Calculated properties

strontium magnesium tungstate (space group I4/m), gap: own, wavelength: 532, thickness: 500 by r2SCAN with independent particles and HSE06's gap → spread of the onset of absorption between polarisations 0.01 eV, absorption coefficient at 532 nm 0.00 per μm, limiting solar efficiency of a film 500 nm thick 0.0 %, electronic permittivity by independent particles 4.13, Abbe number 27.6
Nd₃Cu₃Sb₄ (space group I-43d), gap: HSE06, wavelength: 589, thickness: 500 by r2SCAN with independent particles and HSE06's gap → spread of the onset of absorption between polarisations 0.00 eV, absorption coefficient at 589 nm 60.33 per μm, limiting solar efficiency of a film 500 nm thick 10.4 %, electronic permittivity by independent particles 21.93
AgCuAl₂Te₄ (space group I-4) by r2SCAN with independent particles and HSE06's gap → spread of the onset of absorption between polarisations 0.12 eV, electronic permittivity by independent particles 7.55, limiting solar efficiency of a film 500 nm thick 17.2 %, absorption coefficient at 589 nm 0.13 per μm
jeppeite (K2Ti6O13) (space group C2/m), gap: HSE06, wavelength: 589, thickness: 500 by r2SCAN with independent particles and HSE06's gap → spread of the onset of absorption between polarisations 0.00 eV, absorption coefficient at 589 nm 0.00 per μm, limiting solar efficiency of a film 500 nm thick 0.0 %, electronic permittivity by independent particles 4.41, Abbe number 23.3
Li₈TaO₆ (space group P-1) by r2SCAN with independent particles and HSE06's gap → spread of the onset of absorption between polarisations 0.25 eV, electronic permittivity by independent particles 3.38, limiting solar efficiency of a film 30 nm thick 3.0 %, absorption coefficient at 589 nm 4.01 per μm
NdCu₃Fe₄O₁₂ (space group Im-3), gap: HSE06, wavelength: 589, thickness: 50 by r2SCAN+U with independent particles and HSE06's gap → spread of the onset of absorption between polarisations 0.00 eV, absorption coefficient at 589 nm 2.95 per μm, limiting solar efficiency of a film 50 nm thick 18.2 %, electronic permittivity by independent particles 8.06
Hf₂ZrN₄ (space group Cmcm) by r2SCAN with independent particles and HSE06's gap → spread of the onset of absorption between polarisations 0.54 eV, electronic permittivity by independent particles 9.64, limiting solar efficiency of a film 500 nm thick 12.9 %, absorption coefficient at 589 nm 19.43 per μm
CsAs2Te4 (space group P1) by r2SCAN+rVV10 with independent particles and HSE06's gap → spread of the onset of absorption between polarisations 0.08 eV, electronic permittivity by independent particles 10.89, limiting solar efficiency of a film 500 nm thick 23.1 %, absorption coefficient at 589 nm 29.37 per μm
In3CrO6 (space group Ia-3), gap: own, wavelength: 589, thickness: 500 by r2SCAN+U with independent particles and r2SCAN+U's gap → spread of the onset of absorption between polarisations 0.00 eV, absorption coefficient at 589 nm 0.00 per μm, limiting solar efficiency of a film 500 nm thick 4.4 %, electronic permittivity by independent particles 4.54
ordered In₀.₅Al₀.₅Sb (space group P-4m2) by r2SCAN+rVV10 with independent particles and HSE06's gap → spread of the onset of absorption between polarisations 0.18 eV, electronic permittivity by independent particles 11.47, limiting solar efficiency of a film 500 nm thick 29.6 %, absorption coefficient at 589 nm 7.70 per μm
A-site-ordered perovskite SrCu₃Sn₄O₁₂ by r2SCAN+U with independent particles and r2SCAN+U's gap → spread of the onset of absorption between polarisations 0.00 eV, electronic permittivity by independent particles 4.58, absorption coefficient at 589 nm 0.00 per μm, limiting solar efficiency of a film 30 nm thick 1.82 %
SrV2O5 (space group Pmmn), gap: own, wavelength: 633, thickness: 200 by r2SCAN+U with independent particles and r2SCAN+U's gap → spread of the onset of absorption between polarisations 0.46 eV, absorption coefficient at 633 nm 1.72 per μm, limiting solar efficiency of a film 200 nm thick 17.3 %, electronic permittivity by independent particles 4.54
Cu₂MgSiSe₃S (space group Cm) by r2SCAN with independent particles and HSE06's gap → spread of the onset of absorption between polarisations 0.23 eV, electronic permittivity by independent particles 6.43, limiting solar efficiency of a film 30 nm thick 3.29 %, absorption coefficient at 589 nm 0.00 per μm
Al₂GeO₄ (space group Ama2), gap: HSE06, wavelength: 589, thickness: 500 by r2SCAN with independent particles and HSE06's gap → spread of the onset of absorption between polarisations 0.07 eV, absorption coefficient at 589 nm 0.00 per μm, limiting solar efficiency of a film 500 nm thick 0.0 %, electronic permittivity by independent particles 3.06, Abbe number 32.7
Co₂Mn₃O₈ (space group Pmn2₁), gap: HSE06, wavelength: 589, thickness: 500 by r2SCAN+U with independent particles and HSE06's gap → spread of the onset of absorption between polarisations 0.02 eV, absorption coefficient at 589 nm 0.00 per μm, limiting solar efficiency of a film 500 nm thick 13.1 %, electronic permittivity by independent particles 6.35
X2-Dy₂SiO₅, gap: HSE06, wavelength: 589, thickness: 500 by r2SCAN with independent particles and HSE06's gap → spread of the onset of absorption between polarisations 0.51 eV, absorption coefficient at 589 nm 0.00 per μm, limiting solar efficiency of a film 500 nm thick 0.0 %, electronic permittivity by independent particles 3.17, Abbe number 58.0